According to PBE0-D3(BJ), the gas-phase reaction Pd(allyl)(hfac) → Pd(allyl) + hfac (hfac: hexafluoroacetylacetonato) has a length of the Pd-O bond to the dissociating ligand before dissociation of 2.074 Å, a Σ(Wiberg-Mayer bond orders) to the leaving ligand of 0.52, a total Bader charge of the departing ligand in the reactant complex of -0.70 e and an electronic bond dissociation energy without fragment relaxation of 480 kJ mol⁻¹.